First-principles data

Crystal, Space group, Theory, Refractive index at 589 nm (at 32° from a), Refractive index at 589 nm (at 30° from c), Refractive index at 589 nm (along b)
MnH2P4O12, P21/c, r²SCAN+U shifted to the HSE06 gap, 1.57, 1.58, 1.62